First-principles data

Crystal & Space group & Case & Functional & Remark & Result & experiment \\
\hline
monoclinic ordered SnS$_{1.75}$Se$_{0.25}$ & Cm & - & PBE+D3 & doubtful & m$_{e}$* 0.37 m_e & - \\
beta-Si3N4 & P63/m & neutral Li interstitial, 28-atom cell, Si-rich & GGA-PBEsol & - & E$_{f}$ 2.01 eV & - \\
rhombohedral YAlO$_{3}$ & R32 & - & SevenNet-l3i5 (machine-learned potential) & - & K$_{0}$ 163 GPa & YAlO3 (Pnma): bulk modulus = 192 GPa \\
hexagonal VPBr & P6$_{3}$mc & sheet, 2 monolayers & r²SCAN+rVV10 & - & magnetic moment per atom 0.23 Bohr magnetons per atom & - \\
tetragonal TiAu$_{4}$ & I4/m & - & r²SCAN & - & average volume per atom 17.0 Å³ per atom & - \\
cubic WCo$_{2}$ & Fd$\bar{3}$m & - & rVV10 & doubtful: it includes the strain energy of another functional's geometry & enthalpy of formation 0.03 eV/atom & - \\
trigonal TaMoS$_{2}$Se$_{2}$ & P3m1 & - & PBE+D3(BJ) & - & density of states within about 0.4 eV of the Fermi energy 0.357 states/eV per atom & - \\
TiVO4 & Pmn21 & (100) surface, 8.7 Å film & MACE-MPA-0 (machine-learned potential) & - & γ$_{surf}$ 0.98 J m-2 & - \\
orthorhombic PdSi & - & (0 0 1) face, slab thickness = 9.1 Å & GGA-PBEsol & - & workfunction 4.74 eV & - \\
tetragonal HfTaNbC$_{3}$ & I4mm & Ti$_\text{Nb}$ center, 1/5 substitution & r²SCAN & - & density of states within about 0.4 eV of the Fermi energy 0.288 states/eV per atom & - \\
monoclinic Ti$_{5}$Nb & Cm & - & r²SCAN & - & enthalpy of formation 0.05 eV/atom & - \\
ZnSb2 & Pa-3 & - & DFT-LDA & - & enthalpy of formation 0.12 eV/atom & - \\